{"compound": "SnHfMg4O8", "space_group": "F-43m", "system": "neutral Mg vacancy, 28-atom cell", "method": "r2SCAN", "net spin magnetisation per cell [μB]": 2, "largest local spin magnetic moment μ_spin [μB]": 0.430}
{"compound": "NbTiSb", "space_group": "P4/nmm", "method": "r2SCAN+SOC", "formation energy [eV atom⁻¹]": -0.36}
{"compound": "Al2Nb2Ti3", "space_group": "R-3m", "system": "neutral Al on the Ti site (next to 4 Al, 6 Nb and 4 Ti), 28-atom cell", "method": "HSE06", "N(E) within ~0.4 eV of E_F [states/eV per atom]": 0.699}
{"compound": "Sn2CaK2S4", "space_group": "C2/m", "system": "neutral native Ca interstitial, 27-atom cell, from the pure elements", "method": "r2SCAN", "formation energy E_f [eV]": -1.44}
{"compound": "Co5NiIn2", "space_group": "I4/mmm", "method": "PBEsol+DMFT", "highest long-lived on-site d-electron moment in the paramagnetic (PM) phase [μB]": 1.064, "maximum short-time (τ = 0) d-shell moment [μB]": 1.641, "quasiparticle mass enhancement 1/Z": 3.278}
{"compound": "NaMnSi2O6", "space_group": "C2/c", "system": "Sn substituting for Mn, 1 in 4", "method": "PBEsol", "remark": "doubtful: the cell isn't fully relaxed", "net spin magnetisation per cell [μB]": 13, "largest local spin magnetic moment μ_spin [μB]": 3.845}
{"compound": "Lu2HfIn5", "space_group": "Cmmm", "method": "PBEsol", "N(E) within ~0.4 eV of E_F [states/eV per atom]": 0.625, "G_H [GPa]": 38.71, "Young's modulus (Voigt–Reuss–Hill average) [GPa]": 98.95, "ω_max(Γ) of the simulation cell [1/cm]": 154.0, "E_mix (ref. Lu3In5 and Hf3In5, both Cmmm) [meV per atom]": 14.33, "polycrystalline Poisson's ratio ν (Hill average)": 0.278}
{"compound": "BiScTe3", "system": "two-dimensional crystal", "method": "r2SCAN", "remark": "doubtful", "electron affinity (EA) [eV]": 4.63}